PBEsol ΔSCF on r2SCAN+rVV10 geometries run on amorphous HfO2 bearing 6.7 OH groups per square nanometer, F atom (in C2F3O2; bonded to C; one of 3 alike) of reacted CF3COOH (split into C2F3O2 (on Hf) and H (on O)), coverage = 0.84/nm2 (remark: not checked against measurements; one small patch, and a learned potential made the glass; other products may be lower) finished: F 1s binding energy shift relative to F bonded to C in gas-phase CF3COOH = -1.46 eV
PBEsol ΔSCF on r2SCAN+rVV10 geometries run on surface-hydroxylated (0001) α-Al2O3 (areal density of bridging OH = 15.3 nm⁻²), F atom (bonded to Mo) of intact adsorbed MoF6, coverage = 0.73/nm2 (remark: not checked against measurements; a bond of the surface opens; less sure, as electrons probably drifted into a level that the hole pulls down; a charge-transfer final state, so the main line may lie higher) finished: F 1s binding energy shift relative to F bonded to Mo in gas-phase MoF6 = -3.85 eV
HSE06 ΔSCF on r2SCAN+rVV10 geometries run on SiO2(101) (α-cristobalite, single SiOH: 4.9 nm⁻²), F atom (bonded to Ga; accepting an H bond from O; one of 2 alike) of intact adsorbed GaF3, coverage = 0.61/nm2 (remark: not checked against measurements) finished: F 1s binding energy shift relative to F bonded to Ga in gas-phase GaF3 = -1.58 eV
HSE06 ΔSCF on r2SCAN+rVV10 geometries run on clean Si(100)-p(2×2) with buckled dimers, F atom (bonded to Si, and to Si of the surface) of intact adsorbed SiMe3F, coverage = 0.85/nm2 (remark: not checked against measurements; at best metastable, as a reacted form is lower) finished: core-level F 1s binding-energy shift (relative to F bonded to Si in gaseous SiMe3F) = 0.61 eV
RPBE ΔSCF on r2SCAN+rVV10 geometries run on bare Ru(0001), F atom (bonded to C; F-C 1.35 Å; one of 2 alike) of intact adsorbed hexafluorobutadiene, coverage 0.99 per nm² (remark: not checked against measurements) finished: F 1s BE shift (adsorbate-free surface's work function added, ref. C-bound F in C4F6 gas, 1.31 Å from its non-H neighbor) = -3.76 eV